| compound | system | functional | remark | lower limit of the common logarithm of the Mo(110)-to-SiOCH uptake-rate ratio at 150 °C | upper limit of the common logarithm of the uptake rate on Mo(110) divided by that on SiOCH, 150 °C |
|---|---|---|---|---|---|
| bare Mo(110) versus methylated amorphous SiO2 (a model of SiOCH), with 2.8 Si-CH3 and 1.4 OH per nm² | initial uptake of tricarbonyl(trimethylenemethane)ruthenium after the inhibitor bis(dimethylamino)dimethylsilane (100 Pa; a full layer wherever it stays), p_precursor = 10 Pa | transition-state theory on rev-vdW-DF2//r²SCAN+rVV10 (no better than guessing on published processes) | this method missed its lab check on sticking probabilities; first steps on ideal surfaces, not a film's selectivity; one patch of a glass that a learned potential made; the limits are for a further step that takes 1 s or no time; the slab may have a lower form; this approach missed its lab check on selectivity; uptake on Mo(110) may be too high; uptake on SiOCH may be too high | 20.7 | 21.8 |